Computed values

## LuNbSe4, sheet, -0.75% uniaxial strain in its plane, at right angles to a shortest lattice vector
PET-OMat-S (machine-learned potential) results
energy relative to the unstrained cell: 0.381 meV/atom
uniaxial stress, positive in tension: -0.397 N/m